* Hf2SbTe (space group P-6m2): r2SCAN with spin-orbit coupling average spin splitting at the Fermi level (r2SCAN) 96 meV
* La₂NiIrC₄ (space group Pmm2): r2SCAN with spin-orbit coupling average spin splitting at the Fermi level (r2SCAN) 42 meV
* Ta2HSe4 (space group R3m): r2SCAN with spin-orbit coupling average spin splitting at the Fermi level (r2SCAN) 209 meV
* SrPtGe₃ (space group I4mm): r2SCAN with spin-orbit coupling average spin splitting at the Fermi level (r2SCAN) 125 meV
* PtZnGe (space group F4̄3m): r2SCAN with spin-orbit coupling average spin splitting at the Fermi level (r2SCAN) 218 meV
* Ta₃W₂NiSi₃ (space group Amm2): r2SCAN with spin-orbit coupling average spin splitting at the Fermi level (r2SCAN) 84 meV
* MgOsIr₂ (space group Imm2): r2SCAN with spin-orbit coupling average spin splitting at the Fermi level (r2SCAN) 134 meV
* HfReSi (space group P6̄2m): r2SCAN with spin-orbit coupling average spin splitting at the Fermi level (r2SCAN) 118 meV
* SrHg3Bi (space group Cm): r2SCAN with spin-orbit coupling average spin splitting at the Fermi level (r2SCAN) 167 meV
* PtGeTe₃ (space group R3m): r2SCAN with spin-orbit coupling average spin splitting at the Fermi level (r2SCAN) 39 meV
* BiPtSe (space group P213): r2SCAN with spin-orbit coupling average spin splitting at the Fermi level (r2SCAN) 59 meV
* ZrPdBi (space group F4̄3m): r2SCAN with spin-orbit coupling average spin splitting at the Fermi level (r2SCAN) 158 meV
* InTaS2 (space group R3m): r2SCAN with spin-orbit coupling average spin splitting at the Fermi level (r2SCAN) 111 meV
* Ta₂NbMoAs₄ (space group Pmm2): r2SCAN with spin-orbit coupling average spin splitting at the Fermi level (r2SCAN) 70 meV
* HfOsSi (space group P6̄2m): r2SCAN with spin-orbit coupling average spin splitting at the Fermi level (r2SCAN) 80 meV
* TaS (space group P-6m2): r2SCAN with spin-orbit coupling average spin splitting at the Fermi level (r2SCAN) 161 meV
* Ba2H (space group P-4m2): r2SCAN with spin-orbit coupling average spin splitting at the Fermi level (r2SCAN) 17 meV
* KAu₃Ge (space group P4mm): r2SCAN with spin-orbit coupling average spin splitting at the Fermi level (r2SCAN) 142 meV
* BaAu₃Ge (space group I4mm): r2SCAN with spin-orbit coupling average spin splitting at the Fermi level (r2SCAN) 169 meV
* LiPt₂Bi₃ (space group R3m): r2SCAN with spin-orbit coupling average spin splitting at the Fermi level (r2SCAN) 168 meV
* LaPtGe (space group I41md): r2SCAN with spin-orbit coupling average spin splitting at the Fermi level (r2SCAN) 144 meV
* ullmannite-type PdSbS: r2SCAN with spin-orbit coupling average spin splitting at the Fermi level (r2SCAN) 18 meV
* PdSbPo (space group R3): r2SCAN with spin-orbit coupling average spin splitting at the Fermi level (r2SCAN) 107 meV
* HfZrBCl2 (space group P3m1): r2SCAN with spin-orbit coupling average spin splitting at the Fermi level (r2SCAN) 51 meV
* Nb2SbH2Te3 (space group Pm): r2SCAN with spin-orbit coupling average spin splitting at the Fermi level (r2SCAN) 87 meV
* AgPtTe₃ (space group R3m): r2SCAN with spin-orbit coupling average spin splitting at the Fermi level (r2SCAN) 142 meV
* NbMoTe4 (space group Cm): r2SCAN with spin-orbit coupling average spin splitting at the Fermi level (r2SCAN) 101 meV
* Li₃Ag₃Pb₂ (space group R3m): r2SCAN with spin-orbit coupling average spin splitting at the Fermi level (r2SCAN) 98 meV